Calculated properties

an intermediate of the gas-phase ligand exchange SnCl2 + SiF4 → SnClF + SiClF3 (singlet, with both the old and the new bonds) was studied in ωB97X-D3(BJ), where its length of the Sn–Cl bond that is cleaved in the reaction equals 2.61 Å, its bond order (Mayer) of the Sn–Cl bond broken on going from reactants to products equals 0.49, its length of the Si–F bond that is cleaved in the reaction equals 1.81 Å, its bond order (Mayer) of the Si–F bond broken on going from reactants to products equals 0.67, its Sn–F separation for the bond created by the reaction equals 2.16 Å and its Sn-F MBO (bond formed on reaction) equals 0.34.